* Pd₃P₂S₈ (palladium thiophosphate) in P-3m1, free-standing 2D crystal, 2 layers: DFT-PBEsol electron affinity 4.68 eV
* Sb₂Te₃ (antimony tritelluride) in R-3m, free-standing 2D crystal, 1 layer: DFT-r2SCAN electron affinity 4.05 eV
* CuPt-ordered InGaAs₂ in R3m, (11-20) surface, 6.2 Å film: PBEsol+D3 electron affinity 4.55 eV
* HfSSe in P3m1, sheet, 2 layers: DFT-r2SCAN (remark: doubtful) electron affinity 5.11 eV
* LiNbO₃ (lithium metaniobate), (0001)-oriented slab, about 9 Å thick, with Na for the outermost Li: DFT-PBE electron affinity 0.74 eV
* alpha-silver gallate, (11-20) surface, 9.0 Å film: DFT (LDA) electron affinity 5.03 eV
* MgAl₂H₈ (magnesium tetrahydroaluminate), free-standing 2D crystal: HSE06@PBE electron affinity 2.69 eV
* Al₂BAs₃ in P3m1, (11-20) surface, 5.8 Å film: DFT-HSE06 (remark: doubtful: the step to a band edge, which was taken from another method's bands, may not hold here) electron affinity 4.27 eV
* MgCdZnO₃ in P3m1, (11-20) surface, 6.6 Å film: DFT-PBEsol electron affinity 4.35 eV
* Si₂N₂O (disilicon dinitride oxide) in Cmc2₁, (110) surface, 9.4 Å film: DFT-PBEsol electron affinity 3.13 eV
* Sr₂CN₂Cl₂ in C2/m, (010) surface, 6.3 Å film: revPBE+D3(BJ) electron affinity 1.41 eV
* Mg2Pb in Fm-3m, (110) surface, 4.9 Å film: DFT-r2SCAN electron affinity 3.28 eV
* diamond cubic elemental silicon, (110) surface, 11.5 Å film, hydrogen-capped: optB88-vdW electron affinity 3.82 eV
* tetragonal scheelite BiVO4 in I41/a, (001) surface, 5.8 Å film: PBE+U electron affinity 4.32 eV
* gamma-gallium monoselenide, free-standing 2D crystal, 1 layer: HSE06@PBE electron affinity 3.48 eV; vs observed: GaSe (phase not stated): electron affinity = 3.35 eV
* HfSiC₂ in R3m, (11-20) surface, 8.3 Å film: HSE06@PBE electron affinity 2.74 eV
* Ga2Al2SbAs3 in R3m, (11-20) surface, 8.3 Å film: DFT-PBE electron affinity 4.01 eV
* Mg₅ZnO₆ in C2/m, (100) surface, 12.8 Å film: DFT-PBE electron affinity 1.99 eV
* In2GaAsSb2 in P3m1, (11-20) surface, 6.6 Å film: DFT-PBEsol electron affinity 4.56 eV
* cubic cadmium(II) selenide in F-43m, (110) surface, 8.8 Å film: HSE06@PBE electron affinity 4.22 eV; vs observed: CdSe (P63mc): electron affinity = 4.95 eV (approximate value)
* Ruddlesden-Popper barium orthoplumbate, (001) surface, 6.6 Å film: DFT-PBEsol electron affinity 2.15 eV
* In₂PAs in I-42d, (110) surface, 8.5 Å film: HSE06@PBE electron affinity 3.74 eV
* wurtzite mercury(II) selenide in P6₃mc, (11-20) surface, 4.3 Å film: DFT-PBEsol electron affinity 4.03 eV
* SnGeSb2Te5 in Cm, (010) surface, 12.4 Å film: HSEsol electron affinity 4.08 eV